First-principles data

AuZrF6 in P-1
functional: r2SCAN+rVV10
electron effective mass parallel to the layers: 22 m_0
DOS effective mass m_d* of the conduction band: 23 m_0
electron effective density of states (Nc) at 300 K: 2.7e+21 cm⁻³
energy separation to the next conduction band of the same spin: 2.40 eV
effective mass of holes: 38 m_0
effective mass of holes within the layers: 28 m_0

K3Na(SO3)2 in P-3m1
functional: r2SCAN
DOS effective mass m_d* of the conduction band: 2.8 m_0
electron effective density of states (Nc) at 300 K: 1.2e+20 cm⁻³
spacing of the two lowest CBs: 0.60 eV
effective mass of holes: 12 m_0
hole density-of-states effective mass: 9.8 m_0
effective density of states in the valence band at 300 K: 7.7e+20 cm⁻³

RbAgCu2Cl4 in I222
functional: r2SCAN+rVV10
electron effective mass: 0.57 m_0

EuNiGe3 in I4mm
functional: r2SCAN
shortest Ni–Ge bond length: 2.32 Å
shortest Eu–Ge bond length: 3.16 Å

KLi4NbO5 in P-1
functional: r2SCAN+SOC
r2SCAN band gap with spin-orbit coupling: 4.49 eV

Ca2MgSnN in P4/mmm, Sn-119 Moessbauer spectrometry
functional: r2SCAN
δ_IS (Sn, rel. to CaSnO3 or SnO2): 2.01 mm/s
quadrupole splitting (QS) at the Sn site: -1.55 mm/s
electric field gradient (EFG) V_zz at tin nuclei: 18.7 ×10²¹ V/m²
η of the EFG at Sn: 0.00

CsKSnTeSe2 in P-1
functional: r2SCAN+rVV10
average Bader charge of Cs: 0.80 e
average Bader charge of K: 0.82 e
average Bader charge of Sn: 1.06 e
average Bader charge of Te: -0.67 e
average Bader charge of Se: -1.00 e

NiSn3F9 in Cc
functional: r2SCAN+U
magnetic moment: 0.00 μB/atom